With DFT (r2SCAN), we obtain for CsTiTe$_2$ [C2/c, No. 15] an energy of formation of -1.11 eV/atom. With DFT-PBE, we obtain for ScAgSn [Ima2, No. 46] an energy of formation of -0.47 eV/atom. Calculations on Cs$_5$BiO$_5$ [P1, No. 1] (without spin polarization) with DFT (r2SCAN) yield an energy of formation of -1.35 eV/atom. Calculations on MnReO2Cl4 [I4/m] with r2SCAN+rVV10 yield an energy of formation of -1.35 eV/atom. With hybrid DFT (HSE06), we obtain for K$_2$AgBi [Cmcm, No. 63] an energy of formation of -0.40 eV/atom. With DFT (r2SCAN), we obtain for Mg$_2$ScCr$_3$O$_8$ [C2, No. 5] an energy of formation of -2.86 eV/atom. Calculations on YThMn$_4$ [F-43m, No. 216] with DFT (r2SCAN) yield an energy of formation of -0.05 eV/atom. Calculations on Rb$_3$OCl [I4/mcm, No. 140] with hybrid DFT (HSE06) yield an energy of formation of -1.34 eV/atom. Calculations on CO$_2$ [Pa-3, No. 205] with DFT-PBEsol yield an energy of formation of -1.33 eV/atom. With DFT-PBE, we obtain for PtSn$_4$ [Ccce, No. 68] an energy of formation of -0.27 eV/atom. With DFT (r2SCAN), we obtain for MgZrNi [Fmmm] an energy of formation of -0.17 eV/atom. Calculations on Li9BN4 [C2/m] with hybrid DFT (HSE06) yield an energy of formation of -0.55 eV/atom. Calculations on Fe$_3$OsO$_8$ [Cmmm, No. 65] with r2SCAN+U yield an energy of formation of -1.45 eV/atom. With DFT-PBE, we obtain for LiBH$_4$ [Cmc2$_1$, No. 36] an energy of formation of -0.32 eV/atom. Experimentally, LiBH4 (Pnma) has a formation enthalpy of -45.6 kcal/mol (298 K). Calculations on Rh2VSi [I4/mmm] with DFT-PBE yield an energy of formation of -0.61 eV/atom. With DFT (r2SCAN), we obtain for CaMnN [P4$_2$/mmc, No. 131] an energy of formation of -0.80 eV/atom. With r2SCAN+rVV10, we obtain for BaCu3O4 [Cmmm] an energy of formation of -1.33 eV/atom. Calculations on CaAl2Si2O8 [P-3c1] with DFT (r2SCAN) yield an energy of formation of -3.25 eV/atom. In the lab, CaAl2Si2O8 (P-1) shows a formation enthalpy of -4227.9 kJ/mol, or -3.3707 eV/atom (298 K). With r2SCAN+rVV10, we obtain for C$_{20}$Sb$_3$O$_2$F$_5$ [P1, No. 1] an energy of formation of -0.69 eV/atom. Calculations on LiAuF$_4$ [C2/m, No. 12] with DFT (r2SCAN) yield an energy of formation of -1.89 eV/atom. With DFT (r2SCAN), we obtain for CrFe$_2$Co$_2$B$_5$ [P2$_1$/m, No. 11] an energy of formation of -0.28 eV/atom. With DFT (r2SCAN), we obtain for EuB$_2$O$_3$F$_2$ [Pnc2, No. 30] an energy of formation of -3.10 eV/atom. With DFT-PBE, we obtain for GaSCl [P-42$_1$m, No. 113] an energy of formation of -0.89 eV/atom. Calculations on BaAgFe$_4$O$_8$ [C2/m, No. 12] with r2SCAN+U yield an energy of formation of -1.66 eV/atom. With r2SCAN+U, we obtain for UO$_2$Br$_2$ [Pnma, No. 62] an energy of formation of -2.29 eV/atom. As measured, UO2Br2 (phase not stated) has a formation enthalpy of -276.6 kcal/mol (298 K). Calculations on Cu2HgI4 [I-4] with DFT (r2SCAN) yield an energy of formation of -0.28 eV/atom. Calculations on BaFe$_2$Se$_4$ [I4/m, No. 87] with r2SCAN+rVV10 yield an energy of formation of -1.01 eV/atom. Calculations on Ga$_2$O$_3$ [Pnma, No. 62] with r2SCAN+U yield an energy of formation of -2.05 eV/atom. Measurements on Ga2O3 (C2/m) find a formation enthalpy of -259.9 kcal/mol, or -2.254 eV/atom (298 K). With r2SCAN+D4, we obtain for MoNCl$_3$ [P-1, No. 2] an energy of formation of -0.90 eV/atom. With hybrid DFT (HSE06), we obtain for LiYZnO$_3$ [P3m1, No. 156] an energy of formation of -2.47 eV/atom. Calculations on CuSc$_2$InS$_4$ [Cmcm, No. 63] with r2SCAN+rVV10 yield an energy of formation of -1.49 eV/atom. With r2SCAN+rVV10, we obtain for Cs$_3$BaCa$_2$Bi$_3$ [Pmmn, No. 59] an energy of formation of -0.89 eV/atom.